{"compound": "gas-phase ligand-exchange reaction AlF3 + SiCl(CH3)3 → AlClF2 + SiF(CH3)3", "method": "ωB97M-V//ωB97X-D3(BJ)", "remark": "not checked against measurements", "heat of reaction ΔH at 298 K [kJ mol⁻¹]": -17.2, "reaction Gibbs energy ΔrG at 100 °C and 1 bar [kJ mol⁻¹]": -21.5, "reaction Gibbs energy ΔrG at 200 °C and 1 bar [kJ mol⁻¹]": -22.5, "reaction Gibbs energy ΔrG at 300 °C and 1 bar [kJ mol⁻¹]": -23.6, "reaction Gibbs energy ΔrG at 400 °C and 1 bar [kJ mol⁻¹]": -24.7}
{"compound": "Mo(CO)6 precursor or reactant on an unpassivated β-Si3N4(0001) surface", "system": "molecular adsorption, coverage 0.67 nm⁻²", "method": "HSE06-D3//r²SCAN+rVV10", "remark": "not checked against measurements; the surface is metastable, as it has a lower form; at best metastable, as a reacted form is lower in r2SCAN+rVV10", "energy of adsorption, negative when adsorption is favorable [eV]": -5.53}
{"compound": "gallium- and gadolinium-codoped wurtzite AlN, with 4.17% and 4.17% of cation sites occupied, respectively", "system": "σ = 0, Al44Ga2Gd2N48 SQS (one configuration), homogeneous P reversal, wurtzite → h-BN-like → inverted wurtzite", "method": "r²SCAN+rVV10", "remark": "4f levels left out", "cell volume per cation at the saddle point [Å^3]": 20.26, "saddle-point c/a ratio": 1.286, "calculated band gap (at the transition state) [eV]": 3.45}
{"compound": "Cl loss from SiH3Cl* to give SiH3* and Cl* on the Si-terminated (10-12) facet of NbSi2 already carrying 16.3 F adatoms per nm²", "system": "in-plane cell area 1.53 nm²", "method": "rev-vdW-DF2", "remark": "the layer has a lower arrangement that the search missed; the barrier may be too high, as the path starts above the reactants' lowest state; the saddle has no imaginary mode on a rigid slab; the surface itself rearranges; the layer rearranges into a higher form than its reference, and a lower one may exist; may include a further rebuilding of the surface", "Si-Cl bond length in the transition state (breaking bond) [Å]": 2.72, "total net Bader charge of the adsorbed species in the TS geometry [e]": -0.30, "zero-point vibrational energy correction to the forward reaction barrier [eV]": 0.03}
{"compound": "amorphous As2Se3", "system": "reaction As-As + HF → As-F + H-As of one molecule with one As-As bond, at one 2.55 Å bond picked for a low transition state, with the attacked As bonded to 2 Se and 1 As, and the leaving As to 2 Se and 1 As at angles of 101° and 103° to the bond", "method": "rev-vdW-DF2 on r²SCAN+rVV10 geometries", "remark": "barely checked against measurements; a learned potential made the glass; other bonds change too; probably about 0.2 eV too low, to judge by coupled cluster on molecules; the highest of 3 saddles", "energy of the activated complex relative to the free gas and the bare glass [eV]": 0.73, "Ea (from the molecule's lowest state next to the bond) [eV]": 1.13}
{"compound": "a-Ga-Zn-O (cation ratio Ga:Zn = 2:1)", "system": "Zn atom (neighbours O at 1.98, 2.00 and 2.01 Å; H at 1.63 Å; nearest metal Ga at 2.77 Å; 1.63 Å from the defect) at interstitial H (charge -1; as H on metal; nearest metals Zn at 1.6 Å, Ga at 1.8 Å, Ga at 2.9 Å, Zn at 3.1 Å and Zn at 3.2 Å)", "method": "LAK on r²SCAN geometries", "remark": "such values missed their lab check; a learned potential made the glass; usually not the lowest form at this charge", "⁶⁷Zn quadrupole coupling C_Q (eQV_zz/h) [MHz]": 18.4, "asymmetry parameter η of the electric field gradient tensor": 0.76}
{"compound": "hexagonal La2O3", "space_group": "P-3m1, no. 164", "system": "interstitial hydrogen next to interstitial hydrogen, q = 0, point group C_2h", "method": "HSE06 at r²SCAN's lattice", "length of the defect's H-H bond [Å]": 0.747}
{"compound": "activated complex of the bimolecular gas-phase abstraction in which MoO2Cl2 and GeH3 react to form MoO2Cl and GeH3Cl", "system": "reaction path with spin multiplicity 2", "method": "ωB97X-D3(BJ)", "breaking molybdenum–chlorine bond distance [Å]": 2.40, "order of the breaking molybdenum-chlorine bond from Mayer analysis": 0.71, "Ge-Cl distance (forming bond) [Å]": 2.51, "Mayer bond order of the incipient Ge···Cl bond": 0.41}
{"compound": "interstitial H near the interface of Al2O3 on cation-terminated In0.5Ga0.5As(001)", "system": "4.3 Å into the In0.5Ga0.5As from interface 1, the upper cation-terminated (001) face of In0.5Ga0.5As against Al2O3, bonded to 1 As at charge +1, bonded to 1 Ga at charge -1, Fermi level at the VBM of In0.5Ga0.5As, against H2 molecules", "method": "r2SCAN meta-GGA", "remark": "one site in one model; its depth differs with its charge; not checked against measurements", "E_f (q = +1) [eV]": 0.82}
{"compound": "the aqueous cleavage of the Si-H bond of Si(GeH3)3-H (a cluster model of SiGe) by HF2⁻ with NH4⁺", "system": "3 further explicit waters, etchant at 1 mol/L, its parts already together, associative path", "method": "ωB97M-V/SMD//B3LYP-D4", "remark": "this method missed its lab check; no saddle was found, so a constrained structure stands in for it", "ΔEel(separated reactants → TS1, Si–F formation + H transfer) [kJ mol⁻¹]": 18.6}
{"compound": "a parallel bilayer of MgCl2 on PtSe2 sliding from AbC AbC to AbC BcA stacking", "system": "sites lettered from the bottom, anions in capitals, strained to a common lattice", "method": "HSE06-D3(BJ) on r²SCAN+rVV10 geometries", "remark": "not checked against measurements", "change in the potential step ΔV = V(vacuum above) − V(vacuum below) [mV]": -56.8, "switchable P_2D (half the absolute change in vertical dipole per area) [pC/m]": 0.251}
{"compound": "α-cristobalite SiO2(101) slab with single (Q3) silanols at a coverage of 4.9 nm⁻²", "system": "O atom (in CHFeO2; bonded to C and Fe; accepting an H bond from O; one of 2 alike) of the adsorbed product of the step O-Fe(C5H5)* + HCOOH → O-Fe(O2CH)* + CpH (earlier: FeCp2 binds at O-H and loses Cp as CpH), adsorption density 0.61 nm⁻²", "method": "r²SCAN ΔSCF on r²SCAN+rVV10 geometries", "remark": "not checked against measurements; the product may have lower forms", "ΔBE_initial(O 1s) vs. O bonded to C in HCOOH(g) [eV]": 0.56}
{"compound": "rutile GeO2", "space_group": "P42/mnm, no. 136", "system": "copper substitutional on germanium, spin-polarized, total moment 3 μB at charge state 0 and 2 μB at charge state -1", "method": "HSE06 hybrid DFT", "remark": "such values missed their lab check", "1D effective phonon energy ħΩ, charge 0, 0/-1 CCD [meV]": 36, "ΔE_rel at q = -1, initial geometry q = 0 [eV]": 1.13, "Huang–Rhys factor for lattice relaxation after the charge-state change 0 → -1, evaluated in charge state -1": 23, "1D effective phonon energy ħΩ, charge -1, 0/-1 CCD [meV]": 42, "emission linewidth at 0 K for electron capture by the 0 charge state [eV]": 0.58}
{"compound": "amorphous In-Ga-Zn oxide (In:Ga:Zn = 10:1:1)", "system": "10 O atoms (those within 4 Å of the defect) at an O vacancy (charge 0; the missing O was bonded to 4 In; nearest metals In at 1.4 Å, In at 2.1 Å, In at 2.2 Å, In at 2.5 Å and In at 3.8 Å)", "method": "r2SCAN meta-GGA", "remark": "not checked against measurements; a learned potential made the glass; it may ionize in a larger cell", "mean initial-state ΔEB(O 1s) relative to the same atoms with no defect [eV]": 0.00}
{"compound": "diffusion of the interstitial C along the coincidence interface of Si-terminated CoSi2(111) with Si-terminated 3C-SiC(111)", "system": "9:13 coincidence cell, rotation angle 13.9°, SiC strained by 1.5% and 1.5%", "method": "RPBE", "remark": "the same calculation in r2SCAN missed its lab check; an idealized interface; the defect's lowest form includes an antisite, and might come apart; some host atoms leave their sites in the lowest form", "migration barrier along the easiest direction, referenced to bulk [eV]": 1.63, "migration barrier in the easiest direction minus the bulk's, plus the segregation energy [eV]": -0.32}
{"compound": "the aqueous cleavage of the Al-N bond of AlCl2(H2O)-NH2 (a cluster model of AlN) by HCl", "system": "3 further explicit waters, etchant at 1 mol/L, its parts already together, a path on which the metal first binds the new group", "method": "LC-ωPBE-D3(BJ)/SMD//B3LYP-D4", "remark": "this method missed its lab check; the metal has fewer neighbors than in many solids, so may react far more easily than its film; the metal may hold too few waters; ωB97M-V's barriers on metals are below measured ones", "Gibbs free energy barrier at 25 °C (largest rise from the reactants or any preceding minimum) [kJ mol⁻¹]": 85.1, "log10 of the pseudo-first-order Eyring rate constant per bond in s⁻¹ at 25 °C and 1 mol/L preassociated etchant": -2.1}
{"compound": "the reaction 2 AlH3(N(CH3)3)(g) + NiCp(NO)(g) → NiAl(s) + AlCp(g) + 2 N(CH3)3(g) + 1/2 H2(g) + NH3(g) + H2O(g)", "method": "RPBE//rev-vdW-DF2", "remark": "this method missed its lab check, putting depositions too far uphill", "electronic energy of reaction [eV]": -4.06, "free energy change of the reaction at 200 °C, 1 bar of each gas [eV]": -5.36, "free energy change of the reaction at 300 °C, 1 bar of each gas [eV]": -5.70, "free energy change of the reaction at 400 °C, 1 bar of each gas [eV]": -6.03}
{"compound": "bare Ru(10-10)", "system": "ordered monolayer of the carboxylic acid C9H18O2 (R-COOH → RCOO* + ½ H2, R = octyl), 4.36 molecules per nm², 1 per cell", "method": "BEEF-vdW on rev-vdW-DF2 geometries", "remark": "not checked against measurements", "average reaction energy per adsorbate (uncoated surface and gas as reference, negative = favourable) [eV]": -2.07, "Φ_bare [eV]": 4.96}
{"compound": "InAlP2 (space group P-4m2) in which Zn replaces 3.12% of the Al atoms (3.4×10²⁰ cm⁻³)", "system": "periodically doped ordered alloy, neutral impurities, r2SCAN cell parameters from before doping, excluding SOC", "method": "r2SCAN meta-GGA", "remark": "the same calculation in HSE06 missed its lab check", "m*h,opt [mₑ]": 0.596, "bare plasma energy [eV]": 0.887}
{"compound": "elementary step CH3CH2OH* → CH3CH2O* + H* on I-covered Mo(110) with 5.3 preadsorbed I atoms per nm²", "system": "in-plane cell area 1.12 nm²", "method": "harmonic transition-state theory on optB88-vdW//rev-vdW-DF2", "remark": "the same calculation in rev-vdW-DF2 missed its lab check on clean surfaces' barriers; the layer rearranges into a higher form than its reference, and a lower one may exist; any barrier to entering the layer is left out", "log₁₀ of the reaction probability per gas-surface collision at 300 °C, without blocking by the layer": -0.4}
{"compound": "trisilylamine adsorbed on bare AlN(10-10)", "system": "coverage 1.08 per nm², intact", "method": "r²SCAN+rVV10", "remark": "at best metastable, as a reacted form is lower in r2SCAN+rVV10", "length of the shortest adsorbate-to-surface H-Al bond [Å]": 1.90, "largest change in Si-H bond length on adsorption [Å]": 0.042, "largest change in Si-N bond length on adsorption [Å]": -0.021}
{"compound": "HfZrO4", "space_group": "Pc, no. 7", "system": "oxygen self-interstitial next to a tungsten substitutional on hafnium, polar orthorhombic phase, Hf and Zr in alternate (001) planes, charge -1, spin 1/2, about C1 symmetry, nucleus: O with 1 W at 2.10 Å, 2 Zr at 2.22 to 2.38 Å and 1 Hf at 2.31 Å, 2.1 Å from the atom with the most spin", "method": "r²SCAN on HSE06 geometries", "remark": "in a test radical the isotropic part was over 25% off the all-electron value", "isotropic part of the ¹⁷O hyperfine tensor [MHz]": -4.74, "uniaxial hyperfine constant b of the oxygen-17 nucleus (A∥ = a + 2b) [MHz]": -4.96}
{"compound": "hydrolytic cleavage of the silicon–carbon bond of the low-k organosilicate model compound Si(OH)3-CH3 by H3O⁺ in aqueous acid", "system": "dissociative route in 1 M etchant with 2 extra explicit solvent waters", "method": "LC-ωPBE-D3(BJ)/SMD//B3LYP-D4", "remark": "this method missed its lab check; probably too high, as the hydronium must stay beside the bond", "Gibbs free energy barrier at 25 °C (largest rise from the reactants or any preceding minimum) [kJ mol⁻¹]": 165.7, "base-10 logarithm of the per-bond Eyring rate in s⁻¹ at 25 °C and an etchant concentration of 1 mol L⁻¹": -16.2}
{"compound": "a-InGaZnO4 model prepared by cooling at 270 K/ps", "system": "Zn atom (bonded to 4 O; 2.47 Å from the defect) at two interstitial H from a split H2 (charge 0; as one H on metal and a hydroxyl; the metals nearest to either H are Zn at 1.7 Å, In at 2.1 Å, Zn at 2.5 Å, Zn at 2.5 Å and In at 2.7 Å)", "method": "LAK on r²SCAN geometries", "remark": "such values missed their lab check; a learned potential made the glass", "⁶⁷Zn quadrupole coupling C_Q (eQV_zz/h) [MHz]": -21.0}
{"compound": "polar Pca2_1 Hf0.5Zr0.5O2(001) slab between the (110) faces of two molybdenum electrodes shorted together", "system": "8 cation planes thick, ordered alloy, bcc Mo strained to fit the film, abrupt single-domain model, polarization counted from cubic fluorite, polarized from bottom to top, with one added O atom in the bottom electrode, one per 79 Å², neutral cell", "method": "LDA on r²SCAN+rVV10 geometries", "remark": "not checked against measurements", "defect formation energy of the additional O, from O2 at 0 K, without corrections [eV]": -2.42}
{"compound": "otherwise clean InN(10-10) surface", "system": "reaction NH3(g) + H* → NH2* + H2(g) (exchange with a surface group; the molecule's H atom bonds to the surface group's H atom, and the rest of the molecule stays on the surface) at a surface In atom, A = 1.61 nm² per surface cell", "method": "rev-vdW-DF2//r²SCAN+rVV10", "remark": "not checked against measurements; a lower path may exist", "activation barrier from the adsorbed state [eV]": 1.62, "transition state energy with respect to the isolated reactants [eV]": 0.23, "Eb,rev referenced to the adsorbed products [eV]": 0.64}
{"compound": "unsupported 8-cation-layer HfO2 (110) slab cleaved from the tetragonal P42/nmc phase", "system": "indexing cell: 3.6 × 3.6 × 5.2 Å, adsorbates: none", "method": "HSE06 on r²SCAN+rVV10 geometries", "remark": "this method missed its lab check; it may have no barrier to the lower form; only metastable; the k-mesh can miss a band edge", "bulk-referenced ionization potential on the side with the higher vacuum level [eV]": 8.94, "bulk-referenced IP of the surface with the lower vacuum energy [eV]": 8.85}
{"compound": "wurtzite GaN", "system": "interstitial fluorine next to a zinc substitutional on gallium, charge -1, spin 1/2, about Cs symmetry, nucleus: Ga with 4 N at 1.94 to 1.96 Å, 1.94 Å from the atom with the most spin, mean of 2 alike", "method": "DD-PBE0 on HSE06 geometries", "⁶⁹Ga nuclear quadrupole coupling eQV_zz/h [MHz]": 18.6, "N↑ − N↓ in the atom's Voronoi cell [electrons]": -0.006}
{"compound": "the reaction Ir(acac)3* → Ir(CH3C(O)CC(CH3)O)(acac)2* + H* on Ir(211) precovered with 2.2 B per nm²", "system": "1.82 nm² cell, acac: acetylacetonate", "method": "harmonic transition-state theory on rev-vdW-DF2", "remark": "this method missed its lab check on clean surfaces' barriers; may be too fast, as any rise to the separated fragments isn't counted", "log10 of the forward rate constant in s⁻¹ at 200 °C": 3.7, "log10 of the forward rate constant in s⁻¹ at 300 °C": 5.4, "log10 of the forward rate constant in s⁻¹ at 400 °C": 6.6, "log₁₀ of the surface reaction probability per collision from the gas phase at 300 °C": 0.0}
{"compound": "hydroxylated α-Al2O3(0001), with 15.3 bridging OH per nm²", "system": "C atom (in a molecule with no bond to the surface; bonded to 3 H and Si; one of 3 alike) of intact adsorbed SiMe3(OEt), coverage 0.73 per nm²", "method": "r²SCAN on r²SCAN+rVV10 geometries", "atoms-in-molecules (AIM) charge on C in the ground state [e]": -0.75, "Bader atomic charge q(C) in the core-hole final state, hole charge counted [e]": -1.41, "screening electrons gained by the adsorbate with the core hole (Bader count, which overstates charge transfer)": 0.06, "spread of the C 1s initial-state shifts across like atoms (highest minus lowest) [eV]": 0.32}
{"compound": "F_O defect in a-In-Ga-Zn-O with a cation ratio of In:Ga:Zn = 1:3:2", "system": "net charge +1, twofold-coordinated fluoride, Ga–F = 1.93 Å, In–F = 2.20 Å", "method": "r2SCAN meta-GGA", "remark": "a learned potential made the glass", "largest harmonic vibrational wavenumber with only the defect atoms free to move [1/cm]": 403, "Bader charge q_Bader of that F [e]": -0.79}
{"compound": "clean Ge(100)-p(2×2) with buckled dimers", "system": "O atom (in C5O5W; bonded to C; 5.1 Å above the adsorbate-free surface's top heavy atom) of reacted W(CO)6 (split into C5O5W (on Ge) and CO (on Ge)), adsorption density 0.78 nm⁻²", "method": "PBEsol ΔSCF on r²SCAN+rVV10 geometries", "remark": "its lab check passed, but had no case like this; other products may be lower; less sure, as electrons probably drifted into a level that the hole pulls down", "O 1s BE (vs. E_vac of the adsorbate-free surface, one-point calibration to experiment) [eV]": 537.16}